Simulation summary

We ran r²SCAN+rVV10 on Ag(001) on SrO-ended SrTiO3(001) (cubic perovskite structure) and found that its film–substrate separation is 2.65 angstrom. We ran r²SCAN+rVV10 on rhombohedral Ti8C5(01-12)/tetragonal Sr3Ti2O7(001) (remark: this method failed a lab check: work of separation) and found that its work of separation is 1.26 J m⁻². When a-Al2Hf2O7 in contact with 1L MoTe2 is calculated with r²SCAN with hybrid band edges (remark: a learned potential made the glass; this method failed its lab check), the conduction band step from MoTe2 to Al2Hf2O7 is 1.76 eV and the valence band step from Al2Hf2O7 to MoTe2 is 3.509 eV. When I-42d ZnSnSb2(110) on F-43m BN(110) is calculated with r²SCAN+rVV10 with HSE06 band edges, the valence band step from BN to ZnSnSb2 is 2.85 eV and the conduction band step from BN to ZnSnSb2 is -2.58 eV.